Calculated properties

compound & symmetry & case & theory & result \\
\hline
intermetallic CoGa & Pm-3m & on the lattice of RuGa & PBEsol & N(E) within ~0.2 eV of EF 0.689 states/eV per atom; mean Fermi velocity ⟨vF⟩ 2.717 10⁵ m/s; spin polarisation of the electronic states near the Fermi level 38.89 %; highest spin moment of any atom 0.236 μB \\
barium lanthanum iridium oxide Ba2LaIrO6 & R-3 & - & SCAN & highest spin moment of any atom 1.193 μB \\